Simulation summary

Formula  Case  Functional  Remark  Barrier to hop into a neighbouring Pd vacancy [eV]
Cu atom occupying an Pd site in amorphous Pd₈₀Si₂₀  mean of the per-site values  PBEsol on r2SCAN geometries  not checked against measurements; a learned potential made the glass; sites were chosen for an easy hop of the host's atom  0.26